{"formula": "As4Ba4Bi3Pd8Sb", "sg": "Amm2", "xc": "DFT (PBEsol)", "remark": "doubtful: it relaxed to a cell whose proportions differ from the given one's by over 8%", "density of states within about 0.4 eV of the Fermi energy [states/eV per atom]": 0.444, "energy of mixing ΔE_mix (reference states: BaPd2AsSb and BaPd2AsBi, both in space group I4/mmm) [meV/atom]": 0.164}
{"formula": "BPt2", "sg": "P6_3/mmc", "case": "Au(Pt), 1-in-16 replacement", "xc": "MACE-MPA-0 (machine-learned potential)", "energy of substitution [eV]": 0.66}
{"formula": "BaSSeZn", "sg": "P2/m", "xc": "DFT (PBEsol)", "heat of formation [eV/atom]": -1.33}
{"formula": "Co5Pd3", "sg": "P3m1", "case": "(11-20) surface, t_film = 6.5 Å", "xc": "DFT (PBEsol)", "mean nearest-neighbour distance [Å]": 2.406, "vertical distance between the film's topmost and bottommost nuclei [Å]": 5.476, "minimum atomic pair distance r_min [Å]": 2.297}
{"formula": "tetragonal copper cadmium germanium selenide", "case": "(100) surface, t_film = 11.5 Å", "xc": "r2SCAN meta-GGA", "IP [eV]": 5.79}
{"formula": "CN4Sc5", "sg": "I4/m", "case": "(110) surface, t_film = 10.1 Å", "xc": "r2SCAN meta-GGA", "γ_surf [J m-2]": 2.01}
{"formula": "CdHg3Zn2S6", "sg": "P3m1", "xc": "HSE06 hybrid DFT", "remark": "doubtful: it includes the strain energy of another functional's geometry", "heat of formation [eV/atom]": -0.52}
{"formula": "InN (indium(III) nitride)", "sg": "I4/mmm", "case": "V(In)[0], In-rich chemical potentials, 32 atoms per supercell, biaxial ε_∥ = -2.4% in (001)", "xc": "DFT-LDA", "remark": "doubtful: it includes the strain energy of another functional's geometry", "formation energy [eV]": 4.01}
{"formula": "Al3Co4Ni", "sg": "R3m", "xc": "r2SCAN meta-GGA", "theoretical bandgap energy [eV]": 0.00}
{"formula": "TaIrSi", "sg": "Pnma", "case": "Sc substituting for Ta, 1 in 8", "xc": "r2SCAN meta-GGA", "density of states within about 0.4 eV of the Fermi energy [states/eV per atom]": 0.352}
{"formula": "SrCaCr2O8", "sg": "I-4m2", "case": "(100) surface, 3.7 Å film", "xc": "PET-MAD-S 1.6 (machine-learned potential)", "γ_surf [J m-2]": 0.40}
{"formula": "Mg6O8Ti", "sg": "Fm-3m", "case": "Ga(Mg), with 16.7% gallium", "xc": "WC", "remark": "doubtful: a missing or small moment may come from starting with too little spin, or none", "total spin magnetic moment of the cell [μ_B]": 0.000, "largest atomic spin magnetic moment [μ_B]": 0.000}